First-principles data

At the RPBE level, interstitial H in diamond-cubic Ge [Fd-3m] (at the measured lattice, charge +1, D3d symmetry) shows a H–Ge separation averaged over 2 neighbours of the defect's hydrogen atom (64-site supercell, single-k-point sampling) of 1.655 Å.